DFT results

DFT (PBE) run on Cs3BiF6 (cesium bismuth fluoride) (space group No. 14) finished: enthalpy of formation = -2.65 eV per atom
DFT (r2SCAN) run on Li3NbO4 (lithium niobium oxide) (space group No. 194) finished: enthalpy of formation = -2.62 eV per atom